Computed values

MN15 gives Pb2MgGeSe2S2 (C2, monoclinic) (remark: doubtful: it includes the strain energy of another functional's geometry) an energy of mixing from Pb2MgGeS4 and Pb2MgGeSe4 in the Pmm2 structure of 2.185 meV/atom.
PBEsol gives Pb4Mg2Ge2SeS7 (Fmm2) (remark: doubtful: the cell and its end members may not have kept one structure) an energy of mixing from Pb2MgGeS4 and Pb2MgGeSe4 in the Pmm2 structure of 2.440 meV/atom.